Q: What does r2SCAN meta-GGA give for Cl on O's site in amorphous InGaZnO4 (cooled at 3 K/ps) (charge +1, as a chloride ion, with Cl bonded to In at 2.54 Å, Zn at 2.55 Å, In at 2.56 Å, In at 2.72 Å) (remark: a learned potential made the glass)?
A: The highest harmonic wavenumber of the defect's atoms, with the host held is 287 cm-1 and the Bader charge of that Cl is -0.63 e.